With HSE06 hybrid DFT, we obtain for 4H-SiC (4H polytype, hexagonal (h) Si site) a Si-C bond length (4 nearest C atoms) of 1.88 Å and a Si–C bond-stretching stiffness for each of the 4 C atoms closest to Si of 10.5 eV/Å².
With HSE06 hybrid DFT, we obtain for interstitial Si in cubic diamond (C) (charge -1, 1 unpaired electron) (remark: from a small supercell, whose images affect the defect strongly) a nearest-neighbor Si–C distance of 1.63 Å, a bond-stretching force constant k between Si and its nearest C neighbor of 39.6 eV/Å², a d(Si–C) for the 2nd–4th nearest C atoms of 1.72 Å, a k_stretch(Si–C) for the 2nd–4th closest C atoms to Si of 28.4 eV/Å², a 5th shortest Si–C interatomic distance of 1.76 Å and a Si–C stretching force constant for the 5th nearest C atom of 18.9 eV/Å².